Q: What does GGA-PBEsol give for the (1 1 0) face of BaAu2InSn (space group P4/nmm, #129) (film thickness 4.9 Å)?
A: The mean density of states in a window of roughly ±0.2 eV centred on EF is 0.693 states/eV per atom.

Task: estimate the r²SCAN result for the (1 1 0) face of ScHfRhCo (space group F-43m, #216) (film thickness 11.2 Å).
Answer: workfunction 4.08 eV

Task: estimate the GGA-PBEsol result for Li2ZnSiSe2Te2 (space group C2, #5).
Answer: mean atomic volume 24.9 Å³/atom

Task: estimate the HSE06+D3 result for CuTeSeCl (space group P2_1/c, #14).
Answer: mean atomic volume 25.7 Å³/atom

Q: What does MACE-MPA-0 (machine-learned potential) give for silver-site mercury (Hg(Ag)) in AgTl2AsSe4 (space group P1, #1) (1-in-4 replacement)?
A: The ΔE_sub is 0.09 eV.

Q: What does PET-OMat-S (machine-learned potential) give for YbPd2Pt (space group P4/mmm, #123)?
A: The bulk modulus B0 is 146 GPa.

Q: What does r²SCAN give for a neutral carbon interstitial defect (C(i)) in Y8GeAs3Te3 (space group R-3m, #166) (periodic cell with 30 atoms)?
A: The largest displacement magnitude among host-lattice atoms is 0.418 Å.

Q: What does MS1 give for the (1 1 0) face of Ti2ZnAl (space group P4/mmm, #123) (film thickness 9.9 Å)?
A: The mean density of states in a window of roughly ±0.2 eV centred on EF is 1.121 states/eV per atom.

Q: What does HSE12s give for SrPdIn2Ga2 (space group Cmc2_1, #36)?
A: The mean atomic volume is 22.6 Å³/atom.

Q: What does HSE give for In4Ga2As3Sb3 (space group P1, #1)?
A: The calculated HOMO-LUMO gap is 0.159 eV.

Task: estimate the GGA-PBEsol result for tellurium-site bismuth (Bi(Te)) (next to 2 Au) in K2ThAu2Te4 (space group C2/m, #12) (1-in-16 replacement).
Answer: calculated widest DOS gap near the Fermi level EF 0.459 eV and calculated HOMO-LUMO gap 0.000 eV

Q: What does r²SCAN give for a neutral Ru-on-Co antisite in MnRuCoGa (space group F-43m) (32-atom cell, from the pure elements) (remark: doubtful)?
A: The ΔEf is -0.51 eV.

Task: estimate the HSE result for scandium-site tantalum (Ta(Sc)) in hexagonal delafossite ScCuO2 (1-in-8 replacement).
Answer: calculated widest DOS gap near the Fermi level EF 1.973 eV and calculated HOMO-LUMO gap 1.973 eV
When undoped ScCuO2 (phase not stated) is measured, the band gap is 3.5 eV.

Task: estimate the GGA-PBEsol result for neutral interstitial indium (In(i)) in Ca2AgIn8 (space group P4/mmm, #123) (periodic cell with 44 atoms).
Answer: mean density of states in a window of roughly ±0.4 eV centred on EF 0.406 states/eV per atom

Task: estimate the GGA-PBEsol result for Ga3SiCP2N (space group Pm, #6).
Answer: ΔHf -0.19 eV atom⁻¹

Task: estimate the vdW-DF-cx result for neutral antisite zirconium on the hafnium sublattice (Zr(Hf)) in ScHfZr2 (space group P4/mmm, #123) (32-atom host supercell, chemical potentials taken from the elemental phases) (remark: doubtful: it includes the strain energy of another functional's geometry).
Answer: ΔEf -0.10 eV

Task: estimate the r2SCAN+D3(BJ)-ATM result for calcium-site sodium (Na(Ca)) in ordered Sr0.8Ca0.2O (space group I4/m, #87) (1-in-4 replacement) (remark: doubtful: the moment doesn't fit the electron count, so bands are partly filled on this k-mesh).
Answer: net μ_spin per cell 0.865 μB and highest spin moment of any atom 0.075 μB

Task: estimate the r2SCAN+SOC result for SrAu2Ga2Sn (space group P-3m1) (remark: doubtful: it includes the strain energy of another functional's geometry).
Answer: ΔHf -0.43 eV atom⁻¹

Q: What does r²SCAN give for the (0001) face of Mg3YCu3 (space group P6_3/m, #176) (film thickness 8.7 Å)?
A: The mean density of states in a window of roughly ±0.2 eV centred on EF is 0.581 states/eV per atom.

Q: What does HISS give for the (11-20) face of Mg6Ir2Ag (space group P-3m1, #164) (film thickness 9.1 Å)?
A: The calculated band gap is 0.00 eV.

Q: What does HISS give for Pt4CuGa (space group C2/m)?
A: The mean density of states in a window of roughly ±0.2 eV centred on EF is 0.310 states/eV per atom.

Task: estimate the MGGAC result for hafnium-site barium (Ba(Hf)) (15-fold site) in Hf5Si3 (space group P-31m, #162) (1-in-30 replacement).
Answer: mean density of states in a window of roughly ±0.4 eV centred on EF 0.476 states/eV per atom

Q: What does r2SCAN+D3(BJ) give for selenium-site antimony (Sb(Se)) (site 4 of 4) in Zr3S2Se4 (space group P3m1, #156) (1-in-16 replacement) (remark: doubtful: the moment doesn't fit the electron count, so bands are partly filled on this k-mesh)?
A: The net μ_spin per cell is 0.556 μB and the highest spin moment of any atom is 0.201 μB.

Q: What does WC give for the (1 0 1) face of NbRh (space group P4/mmm, #123) (film thickness 6.8 Å)?
A: The mean density of states in a window of roughly ±0.2 eV centred on EF is 1.190 states/eV per atom.